| Compound | Symmetry | Case | Method | Lattice strain Δd/d_0 of the (0001) planes [%] |
|---|---|---|---|---|
| InGaSSe | P3m1 | (0001) biaxial strain, ε = +1.5% | r2SCAN+D3(BJ) | -0.980 |
| NiAs-type PtSn | - | (0001) biaxial strain, ε = +0.75% | r2SCAN meta-GGA | -0.408 |
| Cd3Se2Te | P3m1 | +3% biaxial strain in the (0001) plane | HSE06 hybrid DFT | -2.418 |
| CsErS2 | R-3m | (0001) biaxial strain, ε = -2.4% | DFT (PBEsol) | 1.406 |
| GeSi6C | P3m1 | +1% biaxial strain in the (0001) plane | r2SCAN meta-GGA | -0.314 |
| Cs3K2AuSb2 | R-3m | (0001) biaxial strain, ε = -1.2% | r2SCAN meta-GGA | 0.340 |
| InAl3As2Sb2 | R3m | -3% biaxial strain in the (0001) plane | HSE06 hybrid DFT | 1.647 |
| In2Ga3NAs4 | R3m | +1% biaxial strain in the (0001) plane | r2SCAN meta-GGA | -0.483 |
| KMg4Sb3 | R-3m | (0001) biaxial strain, ε = +3% | HSE06 hybrid DFT | -1.653 |
| rhombohedral LaFeO3 | R-3c | -1.2% biaxial strain in the (0001) plane | r2SCAN meta-GGA | 0.739 |
| Ba3Sb2O8 | R-3m | (0001) biaxial strain, ε = -1.2% | HSE06 hybrid DFT | 0.780 |
| Ba3B2Ti3O12 | P-62m | (0001) biaxial strain, ε = -0.8% | r2SCAN meta-GGA | 0.637 |